DFT results

Task: estimate the SevenNet-0 (machine-learned potential) result for the neutral point defect v(Si) (site 3 of 5) in SiGe (Imm2) (32-atom cell, Si-rich).
Answer: formation energy E_f 1.93 eV

Task: estimate the mBEEF result for the neutral point defect Li(i) in Pb2SrO2Cl2 (C2/m) (28-atom cell, from the pure elements) (remark: doubtful: it includes the strain energy of another functional's geometry).
Answer: formation energy E_f -0.24 eV

Task: estimate the PET-OMat-S (machine-learned potential) result for the neutral point defect W(Hf) in W2HfC2 (R-3m) (35-atom cell, from the pure elements).
Answer: formation energy E_f 2.42 eV

Q: What does PBEsol give for the neutral point defect Se(S) in Hg4SSe2Te (I-42m) (32-atom cell, from the pure elements)?
A: The formation energy E_f is -0.01 eV.